* reaction Ru(cymene)(tmm)* → Ru(cymene)* + tmm* on Ru(0001) precovered with 7.5 O per nm², 1.59 nm² cell, cymene: p-cymene, tmm: trimethylenemethane: harmonic transition-state theory on optB88-vdW//rev-vdW-DF2 (remark: the same calculation in rev-vdW-DF2 missed its lab check on clean surfaces' barriers; any barrier to entering the layer is left out; only an estimate, as no saddle converged; may be too fast, as any rise to the separated fragments isn't counted) log10 of the reaction probability per collision from the gas (300 °C, if the layer doesn't block it) 0.0
* the reaction HCOOH* → COOH* + H* on Mo(321) precovered with 5.4 I per nm², 1.11 nm² cell: harmonic transition-state theory on rev-vdW-DF2 (remark: this method missed its lab check on clean surfaces' barriers; the layer rearranges into a higher form than its reference, and a lower one may exist; any barrier to entering the layer is left out; no saddle, as the path falls straight to the products) log10 of the reaction probability per collision from the gas (300 °C, if the layer doesn't block it) -1.7
* the reaction RhCl(CO)2* → RhCl(CO)* + CO* on Rh(211) precovered with 11.2 H per nm², 1.07 nm² cell: harmonic transition-state theory on optB88-vdW//rev-vdW-DF2 (remark: the same calculation in rev-vdW-DF2 missed its lab check on clean surfaces' barriers; the barrier may be too high, as the path starts above the reactants' lowest state; any barrier to entering the layer is left out; may be too fast, as any rise to the separated fragments isn't counted) log10 of the reaction probability per collision from the gas (300 °C, if the layer doesn't block it) 0.0
* the reaction Al(CH3)2Cl* → Al(CH3)Cl* + CH3* on Al/Ni-terminated NiAl(110) precovered with 3.2 CH2CHCH2 per nm², 0.94 nm² cell: harmonic transition-state theory on RPBE//rev-vdW-DF2 (remark: the barrier may be too high, as the path starts above the reactants' lowest state; the saddle has no imaginary mode on a rigid slab; may be too fast, as any rise to the separated fragments isn't counted) log10 of the reaction probability per collision from the gas (300 °C, if the layer doesn't block it) -17.9